BLYP run on WCl4 in C2/m finished: spin moment of tungsten = 0.00 μ_B